Simulation summary

formula & space group & system & method & remark & computed band gap with spin-orbit coupling [eV] \\
\hline
trigonal Li2Ca2NdLuF12 & No. 143 & - & r2SCAN0 & 4f levels left out & 11.18 \\
Na15CaIn4O9F11 & Pm & - & HSE06 & - & 1.52 \\
tetragonal Cs4SnTe4 & No. 121 & temperature: 300, carriers: electrons, doping: 19 & r2SCAN's bands with HSE06's correction to the gap (with spin-orbit coupling) & - & 2.27 \\
trigonal La12Cu5AlSi3S28 & No. 143 & - & HSE06 & - & 2.68 \\
monoclinic Ca3TbAlTi3O12 & No. 7 & - & HSE06 & 4f levels left out & 4.41 \\